Calculated properties

formula & space group & system & method & remark & result \\
\hline
amorphous InGaZnO_x (In/Ga/Zn molar ratio 2/1/3) & - & In atom (with a share of the trapped electrons; neighbours O at 2.07, 2.21, 2.27 and 2.46 Å; nearest metal Zn at 2.55 Å; 1.76 Å from the defect) at an O vacancy (charge 0; the missing O was bonded to 1 In and 2 Zn; nearest metals Zn at 1.2 Å, In at 1.8 Å, Zn at 2.5 Å, Zn at 3.3 Å and Zn at 3.3 Å) & r²SCAN & such values missed their lab check, which had only other elements; a learned potential made the glass; the sign means little, as η is near 1 & C_Q (e²qQ/h) of ¹¹⁵In 392 MHz; EFG tensor asymmetry 0.91 \\
wurtzite GaN co-doped with Sr (4.17% of cation sites) and Si (4.17% of cation sites) & - & stress-free, one quasi-random Ga44Sr2Si2N48 cell, uniform polarization reversal through the layered hexagonal structure & r²SCAN & not checked against measurements & energy barrier to polarisation reversal, ΔE$_{b}$ 495.4 meV per formula unit; ΔE between final and initial polarization states, E$_{final}$ − E$_{initial}$, with dopants kept on their original sites 2.4 meV per formula unit; P$_{s}$ along c (ΔP/2) 131.9 μC/cm² \\
the aqueous oxidation of the Si-Sb bond of Si(OH)3-SbH2 (a cluster model of antimony-doped silicon) by peracetic acid & - & 3 further explicit waters, etchant at 1 mol/L, one-step oxidation & ωB97M-V/SMD//B3LYP-D4 & this method missed its lab check & largest free energy barrier at 25 °C measured from the reactants or any preceding minimum 74.1 kJ mol⁻¹; decadic logarithm of the Eyring–Polanyi rate per bond in s⁻¹ at 25 °C with etchant at 1 mol dm⁻³ -0.2; base-10 logarithm of the second-order rate constant per bond in L/(mol·s) from the Eyring equation at 25 °C and infinite dilution -0.2 \\
non-crystalline In-Zn oxide of metal composition In:Zn = 2:1 & - & In atom (bonded to 5 O; 2.60 Å from the defect) at an O vacancy holding two H (charge +2; as one H on metal and a hydroxyl; the missing O was bonded to 4 In; nearest metals In at 2.1 Å, In at 2.3 Å, In at 2.3 Å, In at 2.7 Å and Zn at 3.7 Å) & HSE06 on r2SCAN geometries & such values missed their lab check, which had only other elements; a learned potential made the glass & C_Q (e²qQ/h) of ¹¹⁵In 54 MHz \\
solid Nb(hmds)(CH2tBu)2(C3H9NSi) (CH2tBu has SMILES CC(C)(C)[CH2-], C3H9NSi has SMILES C[Si](C)(C)[N-2]) & - & molecular crystal, space group P-1, 4 formula units per primitive cell, hypothetical packing copied from the Ta analogue & rev-vdW-DF2 & - & calculated density 1.172 g/cc \\
nitrogen-vacancy–hydrogen complex near the interface of Al$_{2}$SiO$_{5}$-capped GaN(0001) & - & 1.5 Å into the GaN from interface 1, the Ga face, (0001), of GaN against Al2SiO5 & HSE06 & one site in one model; the defect moves or rebonds away from this site; includes a wider rearrangement of the stack; the passivant doesn't stay bonded at the defect; its depth differs with its charge; not checked against measurements & final-minus-initial energy of the passivation reaction, exchanging atoms with molecular H$_{2}$, at E$_{F}$ = E$_{v}$ + E$_{g}$/2 of GaN 0.42 eV \\
reaction Mo(N(CH3)2)4* → Mo(N(CH3)2)3* + N(CH3)2* on Mo(321) precovered with 3.0 N(CH3)2 per nm² & - & 1.67 nm² cell & harmonic transition-state theory on r2SCAN+rVV10//rev-vdW-DF2 & the same calculation in rev-vdW-DF2 missed its lab check on clean surfaces' barriers; may be too fast, as any rise to the separated fragments isn't counted & log10 of the forward rate coefficient in s⁻¹ at 200 °C 10.4; log10 of the forward rate coefficient in s⁻¹ at 300 °C 10.9; log10 of the forward rate coefficient in s⁻¹ at 400 °C 11.2; log10(reaction probability per collision from the gas) at 300 °C, site blocking by the layer ignored 0.0 \\
zinc-blende InP & F-43m & vacancy-oxygen pair ($\mathrm{v_{In}}$–$\mathrm{O_{P}}$), charge -1, spin 1/2, about Cs symmetry, nucleus: P with 4 In at 2.56 to 2.58 Å, 4.06 Å from the atom with the most spin, mean of 2 alike & DD-PBE0 on HSE06 geometries & the isotropic part lacks core polarization & isotropic ³¹P hyperfine coupling constant 27.4 MHz; b(³¹P) (A∥ = a + 2b) 16.6 MHz \\